DFT results

| compound | case | functional | remark | result |
|---|---|---|---|---|
| free-standing graphene with a four-atom hole (one C and its three neighbours) whose 6 rim atoms each carry one H | 74 sheet atoms per periodic cell | RPBE-D3(0) on r²SCAN+rVV10 geometries | - | net spin moment 2 μB |
| interstitial hydrogen close to the interface between Al₂SiO₅ and GaN(0001) | 2.4 Å into the GaN from interface 2, the N face, (000-1), of GaN against Al2SiO5, bonded to 1 Ga + 1 N at charge +1, bonded to 2 Ga at charge -1 | HSE06 hybrid DFT | one site in one model | net spin polarization N↑ − N↓ in charge state +1 0.00 μB; d(H–N), shortest bond of the H atom, q = +1 1.005 Å; partial charge of the hydrogen atom from intrinsic atomic orbitals, charge state +1 0.26 e |
| interstitial Ga near the interface of amorphous Al2O3 on amorphous InGaZn4O7 | 4.6 Å into the amorphous Al2O3 from interface 2, bonded to 4 O at charge +3, bonded to 1 O at charge +1 | HSE06 hybrid DFT | one site in one model; the defect moves or rebonds away from this site; its depth differs with its charge | net spin polarization N↑ − N↓ in charge state +3 0.00 μB; d(Ga–O), shortest bond of the Ga atom, q = +3 1.815 Å; partial charge of the gallium atom from intrinsic atomic orbitals, charge state +3 1.16 e |
| an O vacancy with 2 N in place of 2 O beside it near the interface of amorphous SiO2 on amorphous InGaZnO4 | 0.7 Å into the amorphous InGaZnO4 from interface 2 | HSE06 hybrid DFT | one site in one model; its depth differs with its charge | net spin polarization N↑ − N↓ in charge state -2 0.00 μB |
| O vacancy with added H near the interface of Al₂O₃ on the (0001) face of 4H-SiC | 0.8 Å into a-Al₂O₃ from interface 1, Al₂O₃/4H-SiC(0001) (Si face) | HSE06 hybrid DFT | one site in one model; the passivant doesn't stay bonded at the defect | net spin polarization N↑ − N↓ in charge state +2 1 μB; d(H–O), shortest bond of the H atom, q = +2 0.973 Å; partial charge of the hydrogen atom from intrinsic atomic orbitals, charge state +2 0.41 e; Hirshfeld spin population of the most spin-polarized atom, Si, charge state +2 0.49 μB |
| W vacancy near the interface of a-HfO₂ on single-layer WSe₂ | 3.2 Å into monolayer WSe₂ from interface 2, site bonded to 6 Se | HSE06+D3(BJ) | one site in one model; the carrier is trapped on other atoms nearby | net spin polarization N↑ − N↓ in charge state -3 3 μB; smallest Se-Se interatomic distance across the vacant site (charge state -3) 3.19 Å; Hirshfeld spin population of the most spin-polarized atom, W, charge state -3 0.44 μB |
| vacant As site close to the coherent, pseudomorphic In₀.₅Ga₀.₅As/InP(001) interface | d_int = 0.8 Å in In₀.₅Ga₀.₅As (interface #1), 1NN shell: 1 Ga, 3 In | HSE06 hybrid DFT | one site in one model | net spin polarization N↑ − N↓ in charge state -2 1 μB; closest Ga···In approach across the vacancy at charge state -2 2.99 Å; Hirshfeld spin population of the most spin-polarized atom, In, charge state -2 0.18 μB |
| nitrogen dangling bond with two Ga neighbours and one Al neighbour plus an added F atom, near the interface of Si₃N₄ grown on the polar faces of Al₀.₂₅Ga₀.₇₅N | 1.1 Å deep in Al₀.₂₅Ga₀.₇₅N, interface 2, N-face (0001̄) Al₀.₂₅Ga₀.₇₅N/Si₃N₄ | HSE06 hybrid DFT | one site in one model | net spin polarization N↑ − N↓ in charge state 0 0.00 μB; d(F–N), shortest bond of the F atom, q = 0 1.439 Å; partial charge of the fluorine atom from intrinsic atomic orbitals, charge state 0 -0.23 e |
| interstitial O atom in the vicinity of the a-Al₂O₃/a-InGa₃Zn₂O₈ interface | 1.9 Å into the amorphous InGa3Zn2O8 from interface 1, bonded to 2 Ga + 1 Zn at charge +1, bonded to 1 Ga + 1 In + 1 Zn at charge -2 | HSE06 hybrid DFT | one site in one model; the defect moves or rebonds away from this site | net spin polarization N↑ − N↓ in charge state 0 0.00 μB; d(O–Ga), shortest bond of the O atom, q = 0 1.841 Å; partial charge of the oxygen atom from intrinsic atomic orbitals, charge state 0 -0.92 e |
| O_i near the SiO₂/Si-strained Si₀.₇₅Ge₀.₂₅(001) interface | 3.7 Å deep in a-SiO₂ from interface 2, 1 O + 1 Si bonded in charge state 0, 2 Si bonded in charge state -2 | HSE06 hybrid DFT | one site in one model | net spin polarization N↑ − N↓ in charge state 0 0.00 μB; O–O bond length, the shortest bond of the O atom, in charge state 0 1.451 Å; partial charge of the oxygen atom from intrinsic atomic orbitals, charge state 0 -0.50 e |
| a Si dangling bond (backed by three N) with added H near the interface of Si3N4 on the polar faces of GaN | 5.1 Å into the amorphous Si3N4 from interface 2, the N face, (000-1), of GaN against Si3N4 | HSE06 hybrid DFT | one site in one model | net spin polarization N↑ − N↓ in charge state 0 0.00 μB |
| interstitial O atom in the vicinity of the a-Al₂O₃/a-InGaZnO₄ interface | 0.9 Å from interface 2 in a-Al₂O₃, bonded to 2 O for q = +2 and to 3 Al for q = -2 | HSE06 hybrid DFT | one site in one model | net spin polarization N↑ − N↓ in charge state -1 1 μB; d(O–Al), shortest bond of the O atom, q = -1 1.837 Å; partial charge of the oxygen atom from intrinsic atomic orbitals, charge state -1 -0.56 e; Hirshfeld spin population of the most spin-polarized atom, O, charge state -1 0.69 μB |
| O vacancy close to the Ge(110)/GeO₂ interface | 2.0 Å from interface 1 in a-GeO₂, coordinated by 2 Ge | HSE06 hybrid DFT | one site in one model | net spin polarization N↑ − N↓ in charge state 0 0.00 μB; smallest Ge-Ge interatomic distance across the vacant site (charge state 0) 2.47 Å |
| Si at the C site near the SiO₂/polar 4H-SiC interfaces, model no. 3 | SiO₂ on C-face 4H-SiC(0001̄), interface 2, 3.0 Å deep in the 4H-SiC, site with 4 Si neighbours | HSE06 hybrid DFT | one site in one model | net spin polarization N↑ − N↓ in charge state -1 1 μB; Si–Si bond length, the shortest bond of the Si atom, in charge state -1 2.154 Å; partial charge of the silicon atom from intrinsic atomic orbitals, charge state -1 -0.21 e; Hirshfeld spin population of the most spin-polarized atom, C, charge state -1 0.48 μB |
| nitrogen dangling bond with three Ga neighbours plus an added F atom, near the interface of SiO₂ grown on the polar faces of GaN | 1.1 Å deep in GaN, interface 2, N-face (0001̄) GaN/SiO₂ | HSE06 hybrid DFT | one site in one model | net spin polarization N↑ − N↓ in charge state +2 0.00 μB; d(F–N), shortest bond of the F atom, q = +2 1.457 Å; partial charge of the fluorine atom from intrinsic atomic orbitals, charge state +2 -0.22 e |
| near-interfacial O vacancy in the Al₂O₃/GaAs(001) heterostructure (Ga-terminated substrate) | 5.9 Å into the amorphous Al2O3 from interface 2, the lower cation-terminated (001) face of GaAs against Al2O3, at a site bonded to 3 Al | HSE06 hybrid DFT | one site in one model | net spin polarization N↑ − N↓ in charge state +1 1 μB; smallest Al-Al interatomic distance across the vacant site (charge state +1) 3.07 Å; Hirshfeld spin population of the most spin-polarized atom, Al, charge state +1 0.40 μB |
| near-interface Si vacancy with added H at HfSiO₄ on Si(001) | 3.1 Å deep in Si, interface 1, top HfSiO₄/Si(001) interface | HSE06 hybrid DFT | one site in one model; the defect moves or rebonds away from this site; its rebonding leaves an atom further out short of a bond; its depth differs with its charge | net spin polarization N↑ − N↓ in charge state +2 1 μB; d(H–Si), shortest bond of the H atom, q = +2 1.614 Å; partial charge of the hydrogen atom from intrinsic atomic orbitals, charge state +2 -0.12 e; Hirshfeld spin population of the most spin-polarized atom, Si, charge state +2 0.49 μB |
| 1T-HfSe₂ (monolayer, free-standing), defect: K adatom | - | HSE06 hybrid DFT | such sites, shapes and spins missed their lab check | overall spin moment when the charge is +1 0.0 μB; nearest-neighbor K–Se distance in charge state +1 3.29 Å; perpendicular height of the K atom above the sheet's outermost atomic plane for q = +1 2.47 Å; net atomic charge of K from Bader analysis, charge state +1 0.91 e |
| oxygen vacancy near the HfO₂/GaAs(110) interface | at 0.0 Å into GaAs off interface 1, the GaAs (110) upper face bordering HfO₂, with bonds to 1 Ga and 1 Hf | HSE06 hybrid DFT | one site in one model | net spin polarization N↑ − N↓ in charge state -1 1 μB; closest Ga···Hf approach across the vacancy at charge state -1 2.95 Å; Hirshfeld spin population of the most spin-polarized atom, Ga, charge state -1 0.29 μB |
| V_Ga close to the coherent Al₀.₂₅Ga₀.₇₅N/GaN(0001) heterointerface, Al₀.₂₅Ga₀.₇₅N strained to GaN | 6.2 Å into the GaN from interface 1 (Ga-face (0001) GaN against Al₀.₂₅Ga₀.₇₅N), site bonded to 4 N | HSE06 hybrid DFT | one site in one model; the defect moves or rebonds away from this site | net spin polarization N↑ − N↓ in charge state +4 1 μB; smallest N-N interatomic distance across the vacant site (charge state +4) 1.26 Å; Hirshfeld spin population of the most spin-polarized atom, N, charge state +4 0.76 μB |
| a Ga vacancy near the interface of HfO2 on GaN(0001) | 4.2 Å into the GaN from interface 2, the N face, (000-1), of GaN against HfO2, at a site bonded to 4 N | HSE06 hybrid DFT | one site in one model | net spin polarization N↑ − N↓ in charge state -2 1 μB; smallest N-N interatomic distance across the vacant site (charge state -2) 3.40 Å; Hirshfeld spin population of the most spin-polarized atom, N, charge state -2 0.76 μB |
| Si_Hf + H near the interface of amorphous HfO₂ on amorphous InGaZnO₄ | in the amorphous HfO₂, 2.6 Å away from interface 1 | HSE06 hybrid DFT | one site in one model; its depth differs with its charge | net spin polarization N↑ − N↓ in charge state +1 0.00 μB |
| C on Si's site with added H near the interface of SiO2 on Si(001) (model 3) | 3.6 Å into the Si from interface 1 | HSE06 hybrid DFT | one site in one model | net spin polarization N↑ − N↓ in charge state -1 0.00 μB |
| interstitial O near the interface of Al2O3 on Si(001) | 0.7 Å into the Si from interface 2, the lower (001) face of Si against Al2O3, bonded to 2 Si at charge 0 | HSE06 hybrid DFT | one site in one model | net spin polarization N↑ − N↓ in charge state 0 0.00 μB; d(O–Si), shortest bond of the O atom, q = 0 1.608 Å; partial charge of the oxygen atom from intrinsic atomic orbitals, charge state 0 -0.90 e |